Computed values

crystal & system & functional & remark & result \\
\hline
gas-phase reaction between VOCl$_3$ and BH$_3$ yielding the addition product VH(BH$_2$O)Cl$_3$ & - & ωB97X-D3(BJ) & - & entropy of the singlet transition state for step 2 of 2 relative to the separated reactants at 298 K and 1 bar -140.9 J/(mol K); ZPE contribution to ΔH‡ referenced to infinitely separated reactants (singlet channel, step 2 of 2) 8.0 kJ mol⁻¹ \\
gas-phase protolysis Ni(acac)2 + N2H4 → Ni(NH2NH)(acac) + Hacac & Hacac: acetylacetone (enol), acac: acetylacetonate & ωB97X-D3(BJ) & a ground state's spin is unsure; spin-contaminated & entropy of the singlet transition state for step 1 of 2 relative to the separated reactants at 298 K and 1 bar -185.3 J/(mol K); ZPE contribution to ΔH‡ referenced to infinitely separated reactants (singlet channel, step 1 of 2) 5.0 kJ mol⁻¹ \\